{"formula": "YScNi4Ga2", "sg": "P-6m2", "xc": "DFT (PBEsol)", "density of states within about 0.2 eV of the Fermi level [states/eV per atom]": 0.629, "shear modulus (Hill average) [GPa]": 47.85, "Young's modulus (Hill average) [GPa]": 126.3, "elastic constant C11 [GPa]": 211.7, "elastic constant C12 [GPa]": 107.1, "elastic constant C13 [GPa]": 70.86}
{"formula": "CsRbLiAlH6", "sg": "P3m1", "xc": "DFT (PBEsol)", "hole mass (harmonic mean over directions) [m_e]": 0.967, "shear modulus (Hill average) [GPa]": 13.49, "Young's modulus (Hill average) [GPa]": 32.94, "highest zone-centre vibration of the computed cell [cm⁻¹]": 1438, "energy of mixing from Rb2LiAlH6 and Cs2LiAlH6 in the P-3m1 structure [meV/atom]": 2.922, "Poisson's ratio (Hill average)": 0.220}